DFT (r2SCAN) run on Ho2Be2SiO7 in P-421m finished: compression modulus = 178 GPa
DFT (r2SCAN) run on BaGeB2Se6 in P1, no. 1 finished: compression modulus = 38 GPa
DFT (r2SCAN) run on Al2RuSc in P2_1/m, no. 11 finished: compression modulus = 119 GPa
DFT (r2SCAN) run on RuTiZr in Imma, no. 74 finished: compression modulus = 164 GPa
r2SCAN+rVV10 run on TaMnSe4 in C2/m, no. 12 finished: compression modulus = 35 GPa
DFT (r2SCAN) run on AgTlSe in Pnma, no. 62 finished: compression modulus = 45 GPa
DFT (r2SCAN) run on La5BaS8 in I-4, no. 82 finished: compression modulus = 70 GPa
DFT (r2SCAN) run on In3Pd2Ca2 in C2/m, no. 12 finished: compression modulus = 65 GPa